Simulation summary

Calculations on the loss of one H atom from adsorbed CHCHCHCHCHCH to the Rh(100) surface, leaving CHCHCHCCHCH* and H* with rev-vdW-DF2 yield a C-H separation at the saddle point for the dissociating bond of 1.61 Å, an absolute value of the transition-state imaginary frequency, frozen slab of 766 cm-1, a q_ads(TS), net Bader charge of -0.58 e and a zero-point vibrational energy correction to the forward reaction barrier of -0.13 eV.